1. Hf2TiZrO8 (Amm2): PET-MAD-S 1.6 (machine-learned potential) (remark: doubtful: the cell and its end members may not have kept one structure) energy of mixing ΔE_mix (reference states: Hf3ZrO8 and Ti3ZrO8, both in space group Amm2) 24.37 meV/atom